First-principles data

| Formula | Space group | System | Functional | Result |
|---|---|---|---|---|
| tetragonal MgZr2Ti intermetallic | No. 123 | (110) face, d_slab = 8.5 Å | MACE-MPA-0 (machine-learned potential) | surface energy γ 1.29 J/m^2 |
| Hf5MoN6 | P-6m2 | neutral Hf-on-Mo antisite, 48-atom cell | HSE06 | density of states N(E) averaged over approximately EF ± 0.4 eV 0.244 states/eV per atom |
| tetragonal Mg7NiO8 (magnesium nickel oxide) | No. 123 | V_{O} (q = 0) defect (site 3 of 4), periodic cell with 32 atoms | HLE17 | total magnetization of the cell 4.003 μ_B; largest atomic spin magnetic moment 1.485 μ_B |
| LuCuAl | P-62m | (10-10) surface, 6.0 Å film | r2SCAN | mean nearest-neighbour distance 2.632 Å; distance between the top and bottom atomic planes of the slab 4.789 Å; closest atom–atom distance 2.505 Å |
| monoclinic silicon | No. 12 | O_{i} (q = 0) defect, periodic cell with 54 atoms | r2SCAN | maximum host-atom displacement 0.280 Å |
| BaSr3Hf2Se8 | Pm | - | HSE06 | avg. distance from Ba to its 6 NNs 3.300 Å; avg. distance from Sr to its 6 NNs 3.232 Å |
| monoclinic Ga3In3SeTe5 | No. 8 | nanosheet, thickness 1 layer | r2SCAN+D4 | calculated Eg 1.70 eV |
| monoclinic Al5As3Sb2 | No. 8 | - | PET-OMat-S+D3(BJ) (machine-learned potential) | ΔEf -0.25 eV/atom |
| Heusler AlCo2Ti | No. 225 | W_{Ti} defect, sublattice concentration 1/8 | r2SCAN | density of states N(E) averaged over approximately EF ± 0.4 eV 0.332 states/eV per atom; spin polarisation near the Fermi level 89.63 %; total magnetization of the cell 10 μ_B; largest atomic spin magnetic moment 0.949 μ_B |
| monoclinic AsCa2NZn | No. 11 | (010) face, d_slab = 3.8 Å | HSE06 | calculated Eg 1.09 eV |
| monoclinic AsIn4P2Sb | No. 8 | Si_{As} defect (site 2 of 2), sublattice concentration 1/4 | r2SCAN | lattice parameter a 28.50 Å; b-axis lattice constant 4.261 Å; cell parameter along the c axis 7.547 Å; ⟨d⟩ from the doped site to its 4 NNs 2.579 Å; change in average atomic volume -0.312 % |
| wolframite-type scandium tantalate | - | Ce_{Sc} defect, sublattice concentration 1/4 | vdW-DF-cx+U | total magnetization of the cell 1 μ_B; largest atomic spin magnetic moment 0.978 μ_B |
| HfIrNi2Ge2 | P4mm | - | HSE06 | calculated Eg 0.00 eV |
| tetragonal Zr4Al intermetallic | No. 87 | (001) face, d_slab = 8.5 Å | HSE06 | workfunction 3.70 eV |
| zircon-type ZrSiO4 | - | Mo_{Zr} defect, sublattice concentration 1/6 | PBEsol | total magnetization of the cell 2 μ_B; largest atomic spin magnetic moment 1.304 μ_B |
| orthorhombic RbLiBr2 (rubidium lithium bromide) | No. 71 | (100) face, d_slab = 6.4 Å | HSE06 | CBM depth below vacuum 1.76 eV |